Simulation summary

TiRhAu (space group Cmcm) / DFT (r2SCAN) / ρλ product along the least favorable axis: 18.6 ×10⁻¹⁶ Ω m²
tetragonal Ir2AlB2 (space group I4/mmm) / DFT (r2SCAN) / ρλ product along the least favorable axis: 27.7 ×10⁻¹⁶ Ω m²
monoclinic Ag2Zn7Al2 (space group C2/m) / DFT (r2SCAN) / ρλ product along the least favorable axis: 17.2 ×10⁻¹⁶ Ω m²
Ti5FeSb2 (space group I4/mcm) / DFT (r2SCAN) / ρλ product along the least favorable axis: 26.0 ×10⁻¹⁶ Ω m² / transport spin polarisation: -28 %
tetragonal Sc2ZrRu5Si2 (space group P4/mbm) / DFT (r2SCAN) / ρλ product along the least favorable axis: 17.3 ×10⁻¹⁶ Ω m²
monoclinic Ag8In2Al (space group C2/m) / DFT (r2SCAN) / ρλ product along the least favorable axis: 16.8 ×10⁻¹⁶ Ω m²
Nb2CP (space group P63/mmc) / DFT (r2SCAN) / ρλ product along the least favorable axis: 12.9 ×10⁻¹⁶ Ω m²
tetragonal YSc4Al5 (space group P4/mmm) / DFT (r2SCAN) / ρλ product along the least favorable axis: 27.1 ×10⁻¹⁶ Ω m²
monoclinic MgCu3Zn9 (space group C2/m) / DFT (r2SCAN) / ρλ product along the least favorable axis: 16.0 ×10⁻¹⁶ Ω m²
tetragonal MnRh4Al3 (space group I4/mmm) / DFT (r2SCAN) / ρλ product along the least favorable axis: 25.0 ×10⁻¹⁶ Ω m² / transport spin polarisation: 13 %
tetragonal AuAlSn (space group P4/nmm) / DFT (r2SCAN) / ρλ product along the least favorable axis: 16.3 ×10⁻¹⁶ Ω m²
tetragonal BaNiIn6 (space group P4/mmm) / DFT (r2SCAN) / ρλ product along the least favorable axis: 34.0 ×10⁻¹⁶ Ω m²
orthorhombic Zr3ZnC (space group Cmcm) / DFT (r2SCAN) / ρλ product along the least favorable axis: 31.2 ×10⁻¹⁶ Ω m²
Ca2AgGa12 (space group P4/nbm) / DFT (r2SCAN) / ρλ product along the least favorable axis: 78.1 ×10⁻¹⁶ Ω m²
rhombohedral Sc4CuZnAl2 (space group R-3m) / DFT (r2SCAN) / ρλ product along the least favorable axis: 17.5 ×10⁻¹⁶ Ω m²
NdPt2Si2 (space group P4/nmm) / DFT (r2SCAN) / ρλ product along the least favorable axis: 27.1 ×10⁻¹⁶ Ω m²
Ca4RuAg (space group C2/c) / DFT (r2SCAN) / ρλ product along the least favorable axis: 39.6 ×10⁻¹⁶ Ω m²
Cr3Ga4 (space group C2/m) / DFT (r2SCAN) / ρλ product along the least favorable axis: 77.1 ×10⁻¹⁶ Ω m²
hexagonal ScZnAl (space group P63/mmc) / DFT (r2SCAN) / ρλ product along the least favorable axis: 12.3 ×10⁻¹⁶ Ω m² / transport spin polarisation: -12 %
tetragonal PuTe2 (plutonium ditelluride) (space group P4/nmm) / r2SCAN+rVV10 / ρλ product along the least favorable axis: 377 ×10⁻¹⁶ Ω m² / transport spin polarisation: -53 %
hexagonal HfZrP2 (space group P63mc) / DFT (r2SCAN) / ρλ product along the least favorable axis: 39.6 ×10⁻¹⁶ Ω m²
monoclinic Mg16Al12Ge (space group Cm) / DFT (r2SCAN) / ρλ product along the least favorable axis: 23.4 ×10⁻¹⁶ Ω m²
Fe3Rh5 (space group Cmmm) / DFT (r2SCAN) / ρλ product along the least favorable axis: 12.5 ×10⁻¹⁶ Ω m² / transport spin polarisation: 43 %
Sr2ScHfO6 (space group C2/m) / DFT (r2SCAN) / ρλ product along the least favorable axis: 31.1 ×10⁻¹⁶ Ω m² / transport spin polarisation: -100 %
rhombohedral CaMg2Cu9 (space group R-3m) / DFT (r2SCAN) / ρλ product along the least favorable axis: 15.7 ×10⁻¹⁶ Ω m²
triclinic V2W2Mo5 (space group P-1) / DFT (r2SCAN) / ρλ product along the least favorable axis: 9.69 ×10⁻¹⁶ Ω m²
orthorhombic BaNiIn4 (space group Cmcm) / DFT (r2SCAN) / ρλ product along the least favorable axis: 29.2 ×10⁻¹⁶ Ω m²
tetragonal NiPd5P (space group P4/mmm) / DFT (r2SCAN) / ρλ product along the least favorable axis: 20.5 ×10⁻¹⁶ Ω m²
tetragonal CaIrGa5 (space group P4/mmm) / DFT (r2SCAN) / ρλ product along the least favorable axis: 20.0 ×10⁻¹⁶ Ω m²
tetragonal Y2IrPt3Al4 (space group P-4m2) / DFT (r2SCAN) / ρλ product along the least favorable axis: 21.0 ×10⁻¹⁶ Ω m²
V3C2P (space group P63/mmc) / DFT (r2SCAN) / ρλ product along the least favorable axis: 9.36 ×10⁻¹⁶ Ω m²
triclinic KCaCu2Cl6 (space group P-1) / r2SCAN+U+rVV10 / ρλ product along the least favorable axis: 474 ×10⁻¹⁶ Ω m² / transport spin polarisation: -100 %